First-principles data

We ran transition-state theory on RPBE//r²SCAN+rVV10 on the etch step (*O)SiF3 + CF4(g) → *OCF3 + SiF4(g) (CF4 breaking the last Si-O back bond; once the site has reacted with 1 HF) on α-quartz SiO2(0001) with 9.7 F per nm² (1.44 nm² cell) (remark: r2SCAN+rVV10 missed its lab check on barriers) and found that its log10 of the rate of crossing the barrier in s⁻¹ (from the gas at 1 Torr, per free site, 25 °C) is -94.1, its log10 of the rate of crossing the barrier in s⁻¹ (from the gas at 1 Torr, per free site, 250 °C) is -53.4 and its log10 of the rate of crossing the barrier in s⁻¹ (from the gas at 1 Torr, per free site, 600 °C) is -31.6.